DFT results

We ran optB88-vdW on a neutral Te vacancy in Ba2AgCuTe2F2 [P-4m2] (32-atom cell, from the pure elements) (remark: doubtful: it includes the strain energy of another functional's geometry) and found that its formation energy is 1.49 eV.
We ran HSE06+D3(BJ) on the point defect H_i^{0} in Mo3WS6Se2 [Imm2] (24-atom cell, from the pure elements) (remark: doubtful: it includes the strain energy of another functional's geometry) and found that its formation energy is 1.48 eV.
When the point defect V_Se^{0} (site 1 of 5) in Pt2Ti2Se5Te3 [P3m1] (36-atom cell, from the pure elements) is calculated with r2SCAN+D3(BJ) (remark: doubtful: it includes the strain energy of another functional's geometry), the formation energy is 1.75 eV.
We ran HSE on a neutral Sn vacancy (12-fold site) in Sr3Pd4Sn7 [P-1] (28-atom cell, from the pure elements) (remark: doubtful: it includes the strain energy of another functional's geometry) and found that its formation energy is 1.03 eV.
We ran GGA-PBEsol on the point defect V_Sb^{0} (site 6 of 6) in InAl5Sb6 (indium aluminum antimonide) [Pm] (48-atom cell, from the pure elements) (remark: doubtful) and found that its formation energy is 3.54 eV.
We ran r²SCAN on a neutral Zn vacancy (next to 4 Te) in HgZn3STe3 [P3m1] (32-atom cell, from the pure elements) (remark: doubtful) and found that its formation energy is 1.78 eV.
When a neutral Ru vacancy in Ta2Ru [Cmcm] (36-atom cell, Ru-rich) is calculated with HSE (remark: doubtful: it includes the strain energy of another functional's geometry), the formation energy is 2.85 eV.
When the point defect Sn_Ge^{0} (next to 1 Si and 3 Sn) in ordered Sn0.2Ge0.6Si0.2 [P1] (30-atom cell, from the pure elements) is calculated with HSE (remark: doubtful: it includes the strain energy of another functional's geometry), the formation energy is 0.61 eV.
We ran HSE on the point defect V_Ta^{0} (site 6 of 7) in ordered Ta1.75Nb0.25N [P3m1] (48-atom cell, from the pure elements) (remark: doubtful: it includes the strain energy of another functional's geometry) and found that its formation energy is 2.55 eV.
When the point defect V_Ge^{0} (site 3 of 4) in ordered Sn0.3125Ge0.25Si0.4375 [Pm] (32-atom cell, from the pure elements) is calculated with r²SCAN, the formation energy is 0.65 eV.
When the point defect Sn_Cu^{0} in PdCuSn intermetallic [I4/mmm] (30-atom cell, from the pure elements) is calculated with SevenNet-0 (machine-learned potential), the formation energy is 0.22 eV.
We ran rev-vdW-DF2 on the point defect In_Cu^{0} in CuInTe2 (copper indium ditelluride) [R3m] (28-atom cell, from the pure elements) (remark: doubtful: it includes the strain energy of another functional's geometry) and found that its formation energy is 0.90 eV.
We ran r2SCAN+SOC on the point defect C_i^{0} in LaRhAl4Si2 (lanthanum rhodium aluminum silicide) [P4/mmm] (32-atom cell, from the pure elements) (remark: doubtful: it includes the strain energy of another functional's geometry) and found that its formation energy is 2.00 eV.
We ran HSE on the point defect S_Se^{0} (site 2 of 2) in Cd7S4Se2Te [R3m] (42-atom cell, from the pure elements) and found that its formation energy is -0.04 eV.
We ran r²SCAN on a neutral Rh vacancy (site 3 of 3) in SrLa2Rh9 [R-3m] (36-atom cell, from the pure elements) and found that its formation energy is 1.65 eV.
When the point defect Ge_Cd^{0} in CdAg2GeTe4 [I-4] (32-atom cell, from the pure elements) is calculated with SCAN+rVV10 (remark: doubtful: it includes the strain energy of another functional's geometry), the formation energy is 1.58 eV.
We ran HSE on the point defect Se_In^{0} in a sheet of InSbSSe2 (35-atom cell, from the pure elements) (remark: doubtful: it includes the strain energy of another functional's geometry) and found that its formation energy is 2.43 eV.
When the point defect V_Al^{0} (site 5 of 6) in Ir3RhAl6 intermetallic [P3m1] (30-atom cell, from the pure elements) is calculated with OFR2, the formation energy is 3.15 eV.
We ran r2SCAN+D4 on the point defect Cu_i^{0} in Cs2ZnSi (cesium zinc silicide) [Cmcm] (32-atom cell, from the pure elements) and found that its formation energy is 1.59 eV.
When the point defect H_i^{0} in Sr2Mg5Si3 (strontium magnesium silicide) [P4mm] (30-atom cell, from the pure elements) is calculated with MACE-MPA-0 (machine-learned potential), the formation energy is -0.41 eV.
We ran r²SCAN on the point defect V_Cl^{0} in KLiCu2Cl4 (potassium lithium copper chloride) [I222] (32-atom cell, from the pure elements) and found that its formation energy is 4.24 eV.
We ran DFT-LDA on the point defect As_Al^{0} (site 7 of 7) in Al7P4As2Sb [R3m] (56-atom cell, from the pure elements) (remark: doubtful: it includes the strain energy of another functional's geometry) and found that its formation energy is 2.36 eV.
When the point defect V_Si^{0} in ordered Ge0.5Si0.5O2 [P-42_1m] (24-atom cell, from the pure elements) is calculated with r²SCAN, the formation energy is 15.24 eV.
When a neutral As vacancy in Ti2NAs [R3m] (28-atom cell, from the pure elements) is calculated with PET-OMat-S (machine-learned potential), the formation energy is 1.72 eV.
When the point defect O_i^{0} in TaRh7 intermetallic [Fm-3m] (32-atom cell, Rh-rich) is calculated with r²SCAN, the formation energy is 0.28 eV.
We ran PET-OMat-S (machine-learned potential) on the point defect Co_Ni^{0} in Co5Ni2Al5 intermetallic [C2] (36-atom cell, from the pure elements) and found that its formation energy is 0.23 eV.
We ran GGA-PBEsol on the point defect Sn_Pt^{0} in PtPdSn4 intermetallic [P4/mmm] (24-atom cell, from the pure elements) and found that its formation energy is 2.45 eV.
We ran MACE-MPA-0 (machine-learned potential) on the point defect V_La^{0} (20-fold site) in LaPtNi2 intermetallic [C2/m] (36-atom cell, from the pure elements) and found that its formation energy is 2.65 eV.
We ran HSE on the point defect Zr_Ge^{0} in Zr3Ge (zirconium germanide) [P1] (32-atom cell, Zr-rich) (remark: doubtful: it includes the strain energy of another functional's geometry) and found that its formation energy is 1.07 eV.
We ran SevenNet-l3i5 (machine-learned potential) on the point defect Cs_i^{0} in Cs4AuBr3 (cesium gold bromide) [Cmmm] (32-atom cell, from the pure elements) and found that its formation energy is -0.19 eV.
When the point defect B_i^{0} in TiCu2Ge (titanium copper germanide) [P4/mmm] (32-atom cell, from the pure elements) is calculated with SevenNet-l3i5 (machine-learned potential), the formation energy is -0.75 eV.
We ran PET-OMat-S (machine-learned potential) on a neutral Sr interstitial in Sr2Mg5In3 [P-4m2] (30-atom cell, from the pure elements) and found that its formation energy is 0.12 eV.